Computed values

## amorphous InGaZnO4, Zn atom (bonded to 4 O; 3.66 Å from the defect) at interstitial H (charge +1; as a hydroxyl; nearest metals In at 2.6 Å, In at 2.6 Å, In at 2.8 Å, Ga at 3.3 Å and In at 3.3 Å)
r²SCAN results
remark: not checked against measurements; a learned potential made the glass; without the cell's charged background, about 0.2 eV higher per unit of positive charge; with the core hole its sign may differ
initial-state Zn 1s core-level shift (CLS) from the mean Zn binding energy in the defect-free film: 0.06 eV
Zn 1s BE shift (initial state only, same atom, defective minus pristine): 0.03 eV